DFT results

r2SCAN on r2SCAN+rVV10 geometries gives a surface Cu atom (bonded to 9 Cu, and to Cl of the adsorbate; level with the adsorbate-free surface's top heavy atom; one of 9 alike) beside reacted BiCl3 (split into Bi (on Cu) and 3 × Cl (on Cu)) on pristine copper (111) substrate (coverage 1.14 per nm²) (remark: other products may be lower) an atoms-in-molecules (AIM) charge on Cu in the ground state of 0.14 e, a Bader charge of Cu with the core hole (hole charge included) of 0.64 e and a max–min spread in initial-state Cu 2p3/2 chemical shifts among like atoms of 0.12 eV.